Simulation summary

α-cristobalite SiO2(101) surface with 4.9 single silanol groups per nm², band of the Si-O stretch of O bonded to Hf and Si (mixed with the Hf-O stretch of O bonded to Hf and Si; one mode per cell) at the reacting site before the step O-HfBr3* + NH3 → O-HfBr2(NH2)* + HBr (earlier: HfBr4 binds at O-H and loses Br as HBr), slab model with a cell area of 1.6 nm² by HSE06-D3(BJ) (remark: such values missed their lab check in r2SCAN+rVV10) -> harmonic frequency 1034 1/cm